DFT results

Li4SiO4 (tetralithium orthosilicate) (P4_2/nmc, no. 137) by HSE -> computed band gap 7.15 eV
CoI3O9 (P6_3, no. 173), start: r²SCAN by GW (G0W0@r2SCAN) -> computed band gap 3.06 eV
Sc2LiKTe4 (R-3m, no. 166) by r2SCAN+rVV10 -> computed band gap 0.93 eV
Sc3TiVSi5 (Ama2) by GGA-PBE -> computed band gap 0.00 eV
Mo3Te3Br (R-3, no. 148) by r2SCAN+rVV10 -> computed band gap 0.00 eV
IrTeBr (P3m1) by r2SCAN+rVV10 -> computed band gap 1.35 eV
LiNaCs2F4 (Amm2, no. 38) by r2SCAN0 -> computed band gap 9.06 eV
AuKH2 (I4/mcm, no. 140) by an optimally tuned hybrid with spin-orbit coupling -> computed band gap 1.64 eV
PdRaI6 (R-3, no. 148) by HSE -> computed band gap 0.70 eV
VNbP (Pnma, no. 62) by r²SCAN -> computed band gap 0.00 eV
RuKO4F (R3, no. 146) by HSE -> computed band gap 3.00 eV
PtBr4 (platinum tetrabromide) (Fdd2, no. 43) by HSE -> computed band gap 0.24 eV
HgLuKF6 (P-6, no. 174) by HSE -> computed band gap 5.28 eV
VNiN (P4/nmm, no. 129) by r²SCAN -> computed band gap 0.00 eV
Be10B3C2 (I4/mmm) by r²SCAN -> computed band gap 0.00 eV
BeHCl (P2_1/c, no. 14), start: r²SCAN by GW (G0W0@r2SCAN) -> computed band gap 8.74 eV